Computed values

compound & space group & theory & result \\
\hline
CaAgW$_{2}$O$_{8}$ & P$\bar{1}$ & r²SCAN & mean Ag spin moment together with the spin it induces in its surroundings 0.76 Bohr magnetons \\
Sc$_{4}$CBi$_{2}$N & P$\bar{3}$m1 & r²SCAN & calculated SOC-corrected band gap 0.00 eV \\
Mg4InSn & P4/mmm & r²SCAN & formation enthalpy -0.2 eV/atom \\
LaTiNbO$_{6}$ & Pna2$_{1}$ & r²SCAN & m$_{e}$* 2.80 m_e \\
HfTi$_{2}$InN & P4/mmm & r²SCAN & volume-normalised absorption cross-section of a small spherical particle in water over 400–700 nm 12 μm²/μm³; volume-normalised absorption cross-section of a small spherical particle in water over 700–1350 nm 5.8 μm²/μm³ \\
CsAlCr$_{2}$O$_{8}$ & C2/m & r²SCAN & r2SCAN gap without SOC 2.65 eV \\
VRu$_{4}$Si$_{3}$ & P4/mmm & r²SCAN & magnitude of C$_{Q}$(Ru) 3.24 MHz; highest nuclear quadrupole resonance frequency of ruthenium 0.914 MHz \\
Ni2MnF6 & P-31m & r2SCAN+U & Curie temperature T$_{C}$ 92 K; mean-field critical temperature 118 K; T$_{CW}$ -96 K; magnon bandwidth 27 meV; D$_{sw}$ 384 meV Å²; magnetic exchange stiffness (A$_{ex}$) 1.5 pJ/m \\